First-principles data

Calculations on Ta2V3W (R-3m) with r2SCAN yield a formation energy of -0.17 eV per atom.